Simulation summary

compound	symmetry	system	functional	remark	added thermal resistivity at 300 K [m K/kW]
β-silicon nitride	P6<sub>3</sub>/m	nitrogen vacancies, 6h N site, charge +1, no free-carrier scattering, 1e20 defects/cm³, averaged over directions	HSE06 (partly with r²SCAN force constants) + T-matrix and Boltzmann transport	the same calculation in r2SCAN missed its lab check on dopants that give free carriers; the defect's scattering is probably a little low; this method makes the pure crystal's conductivity far too high; a lower structure may have been missed; this charge state may not be the stable one	7.1